{"formula": "orthorhombic perovskite strontium zirconate", "sg": "Pnma", "case": "at T = 600 K", "xc": "r2SCAN meta-GGA", "lattice thermal conductivity [W/(m K)]": 2.2, "isotopically pure lattice thermal conductivity [W/(m K)]": 2.2, "lattice thermal conductivity in 100 nm grains [W/(m K)]": 2.0, "lattice thermal diffusivity [mm²/s]": 0.79, "isochoric heat capacity [MJ/(m³ K)]": 2.82, "heat capacity weighted anharmonic linewidth percent of frequency": 7.2}
{"formula": "barium tetraphosphate (Ba3P4O13)", "sg": "P-1", "case": "electron carriers", "xc": "r2SCAN + SOC", "Seebeck coefficient at 300 K (doping 1e+18 per cm³) [μV/K]": -407, "Seebeck coefficient at 300 K (doping 1e+19 per cm³) [μV/K]": -216, "Seebeck coefficient at 300 K (doping 1e+20 per cm³) [μV/K]": -71}
{"formula": "Si2Se3S", "sg": "Cm", "xc": "r2SCAN and r2SCAN+rVV10", "static permittivity": 6}
{"formula": "yttrium oxytungstate (Y2WO6)", "sg": "P2_12_12_1", "xc": "r2SCAN meta-GGA", "calculated least direct gap [eV]": 3.92, "calculated band gap with spin-orbit coupling [eV]": 3.83}
{"formula": "FeAs2O6", "sg": "C2/m", "case": "at T = 600 K", "xc": "r2SCAN+U", "lattice thermal conductivity (a) [W/(m K)]": 9.9, "lattice thermal conductivity (b) [W/(m K)]": 9.6, "lattice thermal conductivity (c) [W/(m K)]": 4.5}
{"formula": "NaSrP", "sg": "P-62m", "case": "at T = 300 K", "xc": "r2SCAN+rVV10", "lattice thermal conductivity within one 100 nm grain (a) [W/(m K)]": 2.1, "lattice thermal conductivity within one 100 nm grain (b) [W/(m K)]": 2.1, "lattice thermal conductivity within one 100 nm grain (c) [W/(m K)]": 2.7}
{"formula": "MnGe2Se4", "sg": "R-3m", "case": "at T = 600 K", "xc": "r2SCAN+rVV10", "remark": "metallic, and in good metals electrons carry most of the heat; the lattice part leaves out scattering by electrons, so may be too high", "lattice thermal conductivity (a) [W/(m K)]": 2.6, "lattice thermal conductivity (b) [W/(m K)]": 2.6}
{"formula": "Ca4IrO6", "sg": "R-3c", "xc": "r2SCAN meta-GGA", "rms displacement at 298 K (Ca, c) [Å]": 0.075, "rms displacement at 298 K (Ca, perpendicular to c) [Å]": 0.085, "rms displacement at 298 K (Ir, c) [Å]": 0.051, "rms displacement at 298 K (Ir, perpendicular to c) [Å]": 0.061, "rms displacement at 298 K (O, c) [Å]": 0.077, "rms displacement at 298 K (O, perpendicular to c) [Å]": 0.093}
{"formula": "InGa7N8", "sg": "Cm", "xc": "r2SCAN meta-GGA", "strongest Raman line [cm-1]": 514, "strongest Raman line percent of area": 15, "strongest Raman line efficiency [×10⁻⁹ per cm per sr]": 47, "total Raman efficiency [×10⁻⁹ per cm per sr]": 310, "mean electronic permittivity": 5.70}
{"formula": "BaCaTaN3", "sg": "Cmcm", "xc": "r2SCAN meta-GGA", "remark": "has imaginary modes; without LO-TO splitting", "top optical phonon [cm⁻¹]": 803}
{"formula": "CaBe2N2", "sg": "I4/mcm", "xc": "r2SCAN meta-GGA", "isochoric specific heat at 298 K [J/(g K)]": 0.879}
{"formula": "RbLaO2", "sg": "R-3m", "case": "holes", "xc": "HSE06 + SOC", "Seebeck coefficient at 600 K (doping 1e+18 per cm³) [μV/K]": 808, "Seebeck coefficient at 600 K (doping 1e+19 per cm³) [μV/K]": 609, "Seebeck coefficient at 600 K (doping 1e+20 per cm³) [μV/K]": 412, "Seebeck coefficient at 600 K (doping 1e+21 per cm³) [μV/K]": 226}
{"formula": "GeS2", "sg": "P42/nmc", "xc": "r2SCAN+rVV10 and r2SCAN", "strongest infrared line [cm-1]": 336, "strongest infrared line's intensity [km/mol]": 702, "total infrared intensity [km/mol]": 848, "highest polar longitudinal frequency [cm-1]": 464}
{"formula": "Al2CS", "sg": "P-4m2", "case": "at T = 300 K", "xc": "r2SCAN meta-GGA", "frequency below which heat is carried (50%) [cm-1]": 143, "frequency below which heat is carried (90%) [cm-1]": 265}
{"formula": "SnSi2O6", "sg": "C2/c", "case": "at 600 K", "xc": "r2SCAN meta-GGA", "lattice thermal conductivity [W/(m K)]": 6.1, "isotopically pure lattice thermal conductivity [W/(m K)]": 6.1, "lattice thermal conductivity in 100 nm grains [W/(m K)]": 4.4, "lattice thermal diffusivity [mm²/s]": 2.1, "isochoric heat capacity [MJ/(m³ K)]": 2.94, "heat capacity weighted anharmonic linewidth percent of frequency": 2.6}
{"formula": "Sc4ZrN5", "sg": "Immm", "xc": "r2SCAN meta-GGA", "superconducting temperature at other mu star (0.10) [K]": 0.14, "superconducting temperature at other mu star (0.16) [K]": 0.00}
{"formula": "SnTeS4", "sg": "P2/m", "xc": "r2SCAN+rVV10", "remark": "has imaginary modes; without LO-TO splitting", "top optical phonon [cm⁻¹]": 329}
{"formula": "Ba2TeSe5", "sg": "Cm", "xc": "r2SCAN+rVV10 and r2SCAN", "largest longitudinal e [C/m²]": 0.14, "largest longitudinal d [pC/N]": 3.2, "largest shear d [pC/N]": 6.6, "size of hydrostatic d [pC/N]": 0.9, "largest longitudinal g [mV m/N]": 17.9, "largest thickness coupling k2 [%]": 0.2}
{"formula": "2H-LiNbS2", "sg": "P63/mmc", "case": "at 300 K", "xc": "r2SCAN meta-GGA", "median speed (heat carriers along the worst direction) [km/s]": 1.7, "median lifetime (heat carriers along the worst direction) [ps]": 9.0}
{"formula": "luzonite-type InGa3As4", "xc": "HSE06 + SOC", "undoped Seebeck coefficient with scattering by density of states (600 K) [μV/K]": -728, "undoped Seebeck coefficient with scattering by density of states (900 K) [μV/K]": -475}
{"formula": "BiCoIrO6", "sg": "P4_2nm", "case": "at T = 600 K", "xc": "r2SCAN+U", "lattice thermal conductivity within one 100 nm grain (a) [W/(m K)]": 3.6, "lattice thermal conductivity within one 100 nm grain (b) [W/(m K)]": 3.6, "lattice thermal conductivity within one 100 nm grain (c) [W/(m K)]": 3.3}
{"formula": "BaPr2Ti3O10", "sg": "Cmcm", "xc": "r2SCAN meta-GGA", "remark": "4f levels left out", "energy above hull [meV/atom]": 4, "density [g/cm³]": 5.68}
{"formula": "ErCoC2", "sg": "Amm2", "xc": "r2SCAN meta-GGA", "plasma energy [eV]": 2.3, "root mean square Fermi speed [×10⁶ m/s]": 0.25, "coupling weighted logarithmic mean phonon energy [meV]": 33, "coupling weighted root mean square phonon energy [meV]": 47, "lambda times mean square phonon energy [meV²]": 620, "phonon energy below which half of lambda lies [meV]": 33}
{"formula": "magnesium metastannate (MgSnO3)", "sg": "R3c", "xc": "r2SCAN meta-GGA", "largest longitudinal e [C/m²]": 0.44, "largest longitudinal d [pC/N]": 1.1, "largest shear d [pC/N]": 1.3, "size of hydrostatic d [pC/N]": 2.2, "largest longitudinal g [mV m/N]": 10.2, "largest thickness coupling k2 [%]": 0.6}
{"formula": "CaAg2Te2", "sg": "P-3m1", "case": "holes", "xc": "HSE06 + SOC", "Seebeck coefficient at 900 K (doping 1e+18 per cm³) [μV/K]": 607, "Seebeck coefficient at 900 K (doping 1e+19 per cm³) [μV/K]": 412, "Seebeck coefficient at 900 K (doping 1e+20 per cm³) [μV/K]": 232, "Seebeck coefficient at 900 K (doping 1e+21 per cm³) [μV/K]": 83}
{"formula": "YPSe2S2", "sg": "P-1", "xc": "r2SCAN + SOC", "undoped conductivity over relaxation time (best conducting, 900 K) [×10¹⁸ per Ω m s]": 0.00044, "undoped conductivity over relaxation time (second, 900 K) [×10¹⁸ per Ω m s]": 0.00021, "undoped conductivity over relaxation time (third, 900 K) [×10¹⁸ per Ω m s]": 8.6e-05}
{"formula": "Sr5SnSe6", "sg": "C2/m", "case": "electron carriers", "xc": "r2SCAN + SOC", "highest power factor over relaxation time (300 K) [×10¹⁰ W/(m K² s)]": 10, "highest power factor over relaxation time (600 K) [×10¹⁰ W/(m K² s)]": 28, "highest power factor over relaxation time (900 K) [×10¹⁰ W/(m K² s)]": 46}
{"formula": "BaSr5O6", "sg": "C2/m", "xc": "r2SCAN meta-GGA", "electronic permittivity": 3.59, "ionic permittivity": 17.4, "refractive index": 1.90, "birefringence": 0.001, "reflectance below the gap": 0.096, "electronic polarisability [Å³ per formula unit]": 23.7}
{"formula": "U2RhC2", "sg": "I4/mmm", "xc": "r2SCAN meta-GGA", "sizes of spin moments (with spin-orbit coupling, U) [μB]": 1.01, "sizes of spin moments (with spin-orbit coupling, Rh) [μB]": 0.19, "net spin moment (with spin-orbit coupling) [μB per formula unit]": 2.41}
{"formula": "NiSnO3", "sg": "R3c", "xc": "r2SCAN+U", "rms displacement at 298 K (Ni, c) [Å]": 0.065, "rms displacement at 298 K (Ni, perpendicular to c) [Å]": 0.062, "rms displacement at 298 K (Sn, c) [Å]": 0.055, "rms displacement at 298 K (Sn, perpendicular to c) [Å]": 0.054, "rms displacement at 298 K (O, c) [Å]": 0.072, "rms displacement at 298 K (O, perpendicular to c) [Å]": 0.067}
{"formula": "Na5AuP2", "sg": "P6_3/mmc", "xc": "r2SCAN meta-GGA", "remark": "has imaginary modes", "most imaginary phonon frequency [cm-1]": -29, "highest phonon frequency [cm-1]": 353}
{"formula": "CuCd2InS4", "sg": "I-42m", "case": "hole carriers", "xc": "r2SCAN + SOC", "remark": "The undoped crystal's own electrons and holes change the coefficient by 10 μV/K or more up to 10¹⁸ per cm³ at 600 K and up to 10¹⁹ at 900 K, and the second set's often at heavier doping and lower temperature too. Those values, of which some even have their sign reversed, hang on the gap, and on giving electrons and holes the same relaxation time. r2SCAN usually makes a gap too narrow. HSE06 gives these bands a gap of 1.47 eV", "Seebeck coefficient at 900 K (doping 1e+18 per cm³) [μV/K]": -224, "Seebeck coefficient at 900 K (doping 1e+19 per cm³) [μV/K]": 365, "Seebeck coefficient at 900 K (doping 1e+20 per cm³) [μV/K]": 385, "Seebeck coefficient at 900 K (doping 1e+21 per cm³) [μV/K]": 198}